amorphous Si<sub>3</sub>N<sub>4</sub> functionalized with NH<sub>2</sub> (4.3/nm²) and NH (4.3/nm²), etch step (*N)SiF3 + HF(g) + HF(g) → *NH + HF(g) + SiF4(g) (HF breaking the last Si-N back bond, with a second HF as the proton's relay; once the site has reacted with 2 HF), Si center with bond distances of 1.57, 1.58 and 1.59 Å to F and 1.68 Å to N before reaction, 1.68 Å bond cleaved, 1.16 nm² simulation cell
functional: HSE06-D3(BJ)//r2SCAN+rVV10
remark: r2SCAN+rVV10 missed its lab check on barriers; a barrierless path may exist; a higher saddle may lie on the way; its edge-sharing tetrahedra may be unusually reactive; one patch of a glass that a learned potential made; one site of one small amorphous model; the by-product is still bonded; the reference surface relaxed to a lower form; the saddle covers only a later part of the step; the saddle covers only part of the step; the surface is metastable, as it has a lower form
reverse barrier from the adsorbed products: 0.60 eV

a-Ta<sub>2</sub>O<sub>5</sub> surface, OH coverage 4.7 nm⁻², reaction O-H* + O-Zr(C5H5)(NMe2)2* → (O)2Zr(C5H5)(NMe2)* + HNMe2 (later ligand exchange; following O-H* + ZrCp(NMe2)3 → O-Zr(C5H5)(NMe2)2* + HNMe2; the grafted Zr is bonded to one O of the surface; one surface proton has also moved), cell cross-section 1.27 nm² parallel to the surface
functional: rev-vdW-DF2//r2SCAN+rVV10
remark: r2SCAN+rVV10 missed its lab check on barriers; a higher saddle may lie on the way; one patch of a glass that a learned potential made; the forward barrier counts from a state in which a bond has already changed; the saddle covers only a later part of the step; the saddle covers only part of the step; the saddle may be that of another motion; the starting surface has a lower form
reverse barrier from the adsorbed products: 0.64 eV

bare Al(111) facet, reaction MoO2Cl2 → MoOCl2* + O* (dissociative adsorption), cell cross-section 1.10 nm² parallel to the surface
functional: rev-vdW-DF2//r2SCAN+rVV10
remark: r2SCAN+rVV10 missed its lab check on barriers; a barrierless path may exist; a higher saddle may lie on the way; a lower path may exist; other bonds change too; the saddle covers only a later part of the step; the saddle covers only part of the step
reverse activation energy: 1.13 eV

otherwise clean 2×1 surface of fully strained Si<sub>0.5</sub>Ge<sub>0.5</sub>(001) on Si, in-plane strain −2.0%, reaction CH2* → CH* + H* (decomposition of an adsorbed fragment; the group's H moves to a surface Si atom that is two bonds from its site) bridging the two atoms of one dimer (Si and Si), cell cross-section 2.36 nm² parallel to the surface
functional: rev-vdW-DF2//r2SCAN+rVV10
remark: r2SCAN+rVV10 missed its lab check on barriers; one random arrangement of the alloy
reverse activation energy: 1.53 eV

HfF<sub>4</sub>(100) facet, ligand transfer F* + SiCl4 → Cl* + SiFCl3, which hands Cl to a top Hf atom (originally bonded to 6 F; already with 2 Cl in place of as many F), simulation cell with a 1.52 nm² cross-section parallel to the surface
functional: RPBE//r2SCAN+rVV10
remark: r2SCAN+rVV10 missed its lab check on barriers; other bonds change too
reverse barrier from the adsorbed products: 1.37 eV

amorphous Al2O3 with 7.2 OH per nm², etch step *Al + *OH + HI(g) → *Al-I + H2O(g) (HI turning OH into H2O), 1.11 nm² cell
functional: r2SCAN+rVV10
remark: not checked against measurements; a higher saddle may lie on the way; a lower path may exist; one patch of a glass that a learned potential made; other bonds change too; the saddle covers only a later part of the step; the saddle covers only part of the step; the surface is metastable, as it has a lower form
reverse barrier from the adsorbed products: 0.03 eV

amorphous SiO2 with 1.4 free OH per nm², etch step (*O)3Si(OH) + HF(g) + NH3(g) → (*O)2SiF(OH) + *OH + NH3(g) (HF breaking the Si-O back bond, with NH3 as the proton's relay), at the Si that starts bonded to O at 1.62, O at 1.63, O at 1.65 and O at 1.66 Å, whose 1.66 Å bond breaks, 1.45 nm² cell
functional: r2SCAN+rVV10
remark: this method missed its lab check on barriers; a higher saddle may lie on the way; one patch of a glass that a learned potential made; one site of one small amorphous model; the saddle covers only a later part of the step; the saddle covers only part of the step; the saddle may be that of another motion; the surface is metastable, as it has a lower form
reverse barrier from the adsorbed products: 1.25 eV

Ge dangling bond back-bonded to three Ge atoms near the GeO<sub>2</sub>/Ge(001) interface, 1.5 Å into the Ge from interface 2, total charge 0, reaction: Ge-H + HF → Ge-F + H2
functional: r2SCAN meta-GGA
remark: one path at one site in one model; not checked against measurements
reverse activation energy: 1.63 eV

dangling bond on an As atom bonded to two Ga atoms and one In atom close to the In<sub>0.5</sub>Ga<sub>0.5</sub>As(110)/Al<sub>2</sub>O<sub>3</sub> interface, 1.0 Å into the In0.5Ga0.5As from interface 1, the upper (110) face of In0.5Ga0.5As against Al2O3, total charge 0, reaction: As• + NH3 → As-NH2 + H
functional: LC-ωPBE
remark: one path at one site in one model; the released atom ends up bonded, not free; an end point may not be fully relaxed; more than one step, with one saddle converged; not checked against measurements
reverse activation energy: 1.16 eV

Ge(001) 2×1 surface without co-adsorbates, reaction CH3* → CH2* + H* (decomposition of an adsorbed fragment; the group's H moves to a surface Ge atom that is three or more bonds from its site) at the two atoms of one dimer (Ge-CH3 and Ge-H), cell cross-section 2.56 nm² parallel to the surface
functional: HSE06-D3(BJ)//r2SCAN+rVV10
remark: r2SCAN+rVV10 missed its lab check on barriers; a lower path may exist; may be too high, as neighbouring dimers tilt alike at a saddle; other bonds change too
reverse activation energy: 2.15 eV

a Si dangling bond (backed by three C) near the interface of nitrided SiO2 on the polar faces of 4H-SiC, 0.7 Å into the 4H-SiC from interface 1, the Si face, (0001), of 4H-SiC against nitrided SiO2, total charge 0, reaction: Si-F + H2O → Si-OH + HF
functional: r2SCAN meta-GGA
remark: one path at one site in one model; an end point may not be fully relaxed; not checked against measurements
reverse activation energy: 1.51 eV

Si dangling bond backed by two O and one Si near the SiO<sub>2</sub>/Si(110) interface, 1.4 Å into the amorphous SiO2 from interface 1, total charge 0, reaction: among the atoms of Si• + H2S, a step that breaks S-H and forms Si-H
functional: HISS
remark: one path at one site in one model; a more direct path may be much lower; the products have a lower arrangement; not checked against measurements
reverse activation energy: 0.49 eV